FeSr₂O₃ (space group Immm, no. 71) by r2SCAN -> average volume per atom 15 Å^3/atom
CrWMo₇ (space group Fmm2, no. 42) by r2SCAN+rVV10 -> average volume per atom 15 Å^3/atom